| Compound | Symmetry | Method | E_f [eV per atom] |
|---|---|---|---|
| Pr2Co14Al3 | R-3m | DFT (r2SCAN) | -0.06 |
| Rh2AuIn4 | R-3m | DFT (r2SCAN) | -0.33 |
| MoSe6ICl6 | P-1 | r²SCAN+U+rVV10 | -0.45 |
| Rh2ZnAl8 | No. 12 | DFT (r2SCAN) | -0.46 |
| MgTiTeO6 | P-31c | DFT (r2SCAN) | -2.25 |
| CeOs2Si2 | I4/mmm | DFT (r2SCAN) | -0.78 |
| Rh3AuB | No. 166 | DFT (r2SCAN) | -0.12 |
| NaCu2AcF8 | No. 97 | DFT (r2SCAN) | -2.92 |